Simulation summary

sudburyite (PdSb), (11-20) face, film thickness 8.1 Å
functional: DFT-LDA
surface energy: 1.03 J/m²

wurtzite AlP(11-20) surface (P6<sub>3</sub>mc, hexagonal), film thickness 5.8 Å
functional: DFT-LDA
surface energy: 1.12 J/m²